Calculated properties

The nitrogen–niobium complex (N_O–Nb_Hf) in monoclinic hafnium(IV) oxide was studied in HSE (remark: N_O–Nb_Hf(+6) may not be converged; the host may rearrange around N_O(+6); N_O(+6) may not be converged), where its binding energy (positive = bound) for Fermi level at the host's own trapped hole's level equals -0.98 eV.